We ran rVV10 on a 2D form of monoclinic CoTeBr (space group C2/m) (3-layer-thick film) and found that its electron affinity χ is 4.71 eV.
We ran GGA-PBEsol on an aluminum-for-cobalt substitution in a sheet of CoPtSe4 (on 1 of 6 sublattice sites) and found that its ΔE_sub is -1.23 eV.
When Mn8V3FeAl4 (space group Pm-3m) is calculated with r²SCAN (remark: doubtful), the formation energy per atom is -0.32 eV per atom.
We ran AM05 on Y2Pt6Si (space group R-3m) and found that its electronic density of states near the Fermi level (within about 0.2 eV) is 0.332 states/eV per atom.
When Au substituting for Cu in YCu4Al2 (space group I4/mmm) (1 in 16) is calculated with mBEEF, the electronic density of states near the Fermi level (within about 0.4 eV) is 0.347 states/eV per atom.
When a film with its surfaces parallel to the (001) planes of AuSn4 (ca. 10 Å thick, outermost tin exchanged for silver) is calculated with optB86b-vdW, the workfunction is 4.41 eV.
When orthorhombic ZrNb2VN4 (space group Imm2) is calculated with HSE, the electronic density of states near the Fermi level (within about 0.2 eV) is 0.311 states/eV per atom.
When a niobium-for-titanium substitution (15-fold site) in hexagonal Ti5Si3 (x_Nb = 10%) is calculated with r²SCAN, the a is 7.461 angstrom, the unit-cell edge length c is 5.106 angstrom, the average of the 15 shortest interatomic distances from the doping site is 3.001 angstrom and the ΔV/V (per-atom volumes) is 0.217 %.